First-principles data

At the DFT-PBEsol level, neutral interstitial Ge in monoclinic Mo2Ge3 (space group C2/m) (30-atom supercell) shows a density of states within about 0.4 eV of the Fermi energy of 0.559 states/eV per atom.
According to DFT-HSE06, monoclinic Pd3Ni2Co5Fe2 (space group C2/m) (remark: doubtful: the cells may be in different spin or electronic states, so their differences needn't come from the stated change) has a density of states within about 0.4 eV of the Fermi energy of 0.373 states/eV per atom and a spin polarization near EF of -46.90 %.